Computed values

crystal	space group	functional	DOS(E$_F$)/(mean DOS on the emptier side)	mean DOS on the emptier side of the Fermi level [per eV per atom]
orthorhombic Li$_3$Sc$_3$Ni$_2$Sn$_3$	#44	r2SCAN	0.50	0.37
hexagonal KTaSe$_3$	#186	r2SCAN	0.27	0.29
CsTaTe2	#11	r2SCAN	1.05	0.27
rhombohedral Pd$_2$InTe$_3$	#166	r2SCAN	0.040	0.45
trigonal Li$_3$Sc$_3$Ni$_2$Pb$_3$	#156	r2SCAN	0.17	0.49
rock-salt ScP	Fm-3m	r2SCAN	0.45	0.23
cubic TmTaRu$_2$	#225	r2SCAN	0.24	0.47
orthorhombic Li$_3$Sc$_3$Pt$_2$Sn$_3$	#44	r2SCAN	0.67	0.30
Sc6FeSb2	P-62m	r2SCAN	0.72	0.90
cubic La$_4$Pd$_5$Bi$_4$	#215	r2SCAN	0.27	0.40
orthorhombic MoOsH	#51	r2SCAN	1.22	0.38